Simulation summary

[r2SCAN meta-GGA] Hg2P2O7·2H2O (space group No. 2): electrons per atom (filled shells, O 2p) = 5.0, band centre from the valence band top (filled shells, O 2p) = -3.24 eV
[r2SCAN meta-GGA] α-aluminium oxide: electrons per atom (filled shells, Al 3p) = 0.7, band centre from the valence band top (filled shells, Al 3p) = -3.72 eV, electrons per atom (filled shells, O 2p) = 5.2, band centre from the valence band top (filled shells, O 2p) = -2.50 eV
[r2SCAN meta-GGA] Y4PS2 (space group C2/m): electrons per atom (filled shells, Y 4d) = 2.1, band centre from the Fermi level (filled shells, Y 4d) = -2.70 eV, electrons per atom (filled shells, P 3p) = 3.9, band centre from the Fermi level (filled shells, P 3p) = -3.13 eV, electrons per atom (filled shells, S 3p) = 4.6, band centre from the Fermi level (filled shells, S 3p) = -5.09 eV
[r2SCAN+rVV10] Al1 Sn1 Te3 Tl1 (space group No. 63): electrons per atom (filled shells, Tl 6s) = 1.9, band centre from the valence band top (filled shells, Tl 6s) = -5.62 eV, electrons per atom (filled shells, Tl 6p) = 1.1, electrons per atom (filled shells, Al 3p) = 1.8, electrons per atom (filled shells, Sn 5s) = 1.9, band centre from the valence band top (filled shells, Sn 5s) = -6.17 eV
[r2SCAN+rVV10] Cu1 P1 Sb1 Sr2 (space group No. 36): electrons per atom (filled shells, P 3p) = 4.7, band centre from the Fermi level (filled shells, P 3p) = -1.99 eV
[r2SCAN+U] Ca1 Ni2 O6 Pa1 (space group No. 4): electrons per atom (filled shells, O 2p) = 4.9, band centre from the valence band top (filled shells, O 2p) = -2.61 eV
[r2SCAN+rVV10] C23H19N3S2 (space group No. 5): electrons per atom (filled shells, C 2p) = 2.8, band centre from the valence band top (filled shells, C 2p) = -4.70 eV, electrons per atom (filled shells, H 1s) = 0.7, band centre from the valence band top (filled shells, H 1s) = -5.51 eV, electrons per atom (filled shells, N 2p) = 3.5, band centre from the valence band top (filled shells, N 2p) = -3.40 eV
[r2SCAN+U] Cr1 F6 Pd1 (space group No. 148): electrons per atom (filled shells, Pd 4d) = 7.9, band centre from the valence band top (filled shells, Pd 4d) = -2.91 eV, electrons per atom (filled shells, Cr 3d) = 3.8, band centre from the valence band top (filled shells, Cr 3d) = -2.42 eV, electrons per atom (filled shells, F 2p) = 5.6, band centre from the valence band top (filled shells, F 2p) = -4.07 eV
[r2SCAN meta-GGA] CaMgGa4 (space group Immm): electrons per atom (filled shells, Ga 4s) = 1.2, band centre from the Fermi level (filled shells, Ga 4s) = -6.69 eV, electrons per atom (filled shells, Ga 4p) = 2.5, band centre from the Fermi level (filled shells, Ga 4p) = -3.23 eV
[r2SCAN meta-GGA] Sc(H2PO4)3 (space group R3c): electrons per atom (filled shells, Sc 3d) = 1.1, band centre from the valence band top (filled shells, Sc 3d) = -3.20 eV, electrons per atom (filled shells, H 1s) = 0.3, band centre from the valence band top (filled shells, H 1s) = -7.53 eV, electrons per atom (filled shells, P 3p) = 1.1, band centre from the valence band top (filled shells, P 3p) = -5.14 eV
[r2SCAN meta-GGA] Ge1 Zn1 Zr2 (space group No. 11): electrons per atom (filled shells, Ge 4p) = 3.4, band centre from the Fermi level (filled shells, Ge 4p) = -2.83 eV
[r2SCAN meta-GGA] Cr4Mn2Ga3N3 (space group C2/c): electrons per atom (filled shells, Ga 4p) = 2.3, band centre from the Fermi level (filled shells, Ga 4p) = -3.82 eV, electrons per atom (filled shells, N 2p) = 4.2, band centre from the Fermi level (filled shells, N 2p) = -5.89 eV
[r2SCAN meta-GGA] ScTiGa2 (space group P4/mmm): electrons per atom (filled shells, Ga 4p) = 2.4, band centre from the Fermi level (filled shells, Ga 4p) = -2.85 eV
[r2SCAN meta-GGA] Mg2RhGe2 (space group P4/mbm): electrons per atom (filled shells, Rh 4d) = 8.5, band centre from the Fermi level (filled shells, Rh 4d) = -2.38 eV, electrons per atom (filled shells, Ge 4s) = 1.5, band centre from the Fermi level (filled shells, Ge 4s) = -8.94 eV, electrons per atom (filled shells, Ge 4p) = 3.5, band centre from the Fermi level (filled shells, Ge 4p) = -3.22 eV
[r2SCAN meta-GGA] Al5 Ir1 La1 (space group No. 123): electrons per atom (filled shells, La 5d) = 2.9, band centre from the Fermi level (filled shells, La 5d) = -2.51 eV, electrons per atom (filled shells, La 4f) = 0.2, band centre from the Fermi level (filled shells, La 4f) = -1.59 eV, electrons per atom (filled shells, Ir 5d) = 8.2, band centre from the Fermi level (filled shells, Ir 5d) = -3.54 eV
[r2SCAN+rVV10] La6 P3 S2 Se1 (space group No. 12): electrons per atom (filled shells, La 5d) = 2.0, electrons per atom (filled shells, La 4f) = 0.2, band centre from the Fermi level (filled shells, La 4f) = -2.46 eV, electrons per atom (filled shells, P 3p) = 3.8, band centre from the Fermi level (filled shells, P 3p) = -2.59 eV, electrons per atom (filled shells, Se 4p) = 4.5